Compound, Space group, System, Theory, Result
Tm₅IrSb₂ (thulium iridium antimonide), Pbam, -, r²SCAN+rVV10, mean atomic volume 25.4 Å³/atom
La₃BiCu₂O₈ (lanthanum bismuth copper oxide), Amm2, -, r2SCAN meta-GGA, mean atomic volume 14.3 Å³/atom
Sr₃In₂P₄ (strontium indium phosphide), Pnnm, -, HSE06 hybrid DFT, total magnetic moment per atom 0.00 Bohr magnetons per atom
AgCd2GaS4, I-42m, -, r²SCAN+rVV10, hydrogenic donor ionization energy E_D 30.0 meV; donor Bohr radius 26.7 Å; effective static dielectric constant seen by a point charge 9.0
zinc-blende InSb, F-43m, interstitial H, "the study of a defect (r²SCAN, against HSE06's band edges)", "defect formation energy for a midgap Fermi level, minimized over the allowed atomic chemical potentials 1.47 eV"
Ti5Si4, Pnma, -, DFT (PBEsol), bulk modulus K 153 GPa
HfVP, Pnma, -, r2SCAN meta-GGA, total magnetic moment per atom 0.00 Bohr magnetons per atom
chalcopyrite zinc silicon diarsenide, -, -, G0W0@r²SCAN (with r²SCAN's spin-orbit coupling added), "calculated min. direct gap (G0W0, incl. SOC) 1.81 eV; calculated difference between the direct and fundamental band gaps (G0W0+SOC) 0.00 eV"